compound & space group & measured & method & remark & result \\
\hline
Sb$_{2}$Se$_{3}$ & Pnma & electron mass = 2.2 m_e & PBE+D3(BJ) & doubtful: the k-points may have missed a band edge, or a crossing of bands & average electron effective mass 0.50 m₀ \\
CoTe$_{2}$ & P-3m1 & a = 3.784, c = 5.403 Å (CdI2 type, quenched); CoTe2 (marcasite, Pnnm): density = 8 g/cm³ (from X-ray cell) & rev-vdW-DF2 & - & unit cell dimension a 3.757 Å; c 5.503 Å; ρ 7.756 g/cc; mean nearest-neighbor separation 2.546 Å; average layer spacing d$_{avg}$ 5.503 Å \\